GaTa₂C (#160) by r²SCAN+rVV10 -> average DOS within approximately ±0.2 eV of the Fermi level 0.324 states/eV per atom, Fermi velocity averaged over the Fermi surface 5.897 10⁵ m/s
AgIr₂ (#139) by optB88-vdW -> average DOS within approximately ±0.2 eV of the Fermi level 0.921 states/eV per atom, Fermi velocity averaged over the Fermi surface 3.511 10⁵ m/s
InAuMg₂ (#123) by HISS+SOC -> average DOS within approximately ±0.2 eV of the Fermi level 0.277 states/eV per atom, Fermi velocity averaged over the Fermi surface 12.87 10⁵ m/s
Zn₃Au₂Sc₃ (#189) by rev-vdW-DF2 -> average DOS within approximately ±0.2 eV of the Fermi level 0.792 states/eV per atom